Calculated properties

[PET-OMat-S (machine-learned potential)] Ru2RhAl (space group P4/mmm, tetragonal): E_form = -0.1 eV atom⁻¹
[PET-OMat-S (machine-learned potential)] LaPtGa2 (space group Cmmm): E_form = -0.8 eV atom⁻¹
[optB86b-vdW] HfV3In2C2 (space group P3m1, trigonal) (remark: doubtful: it includes the strain energy of another functional's geometry): E_form = -0.5 eV atom⁻¹
[DFT-r2SCAN] BaCa2CuSnSiO8 (space group P3, trigonal): E_form = -2.5 eV atom⁻¹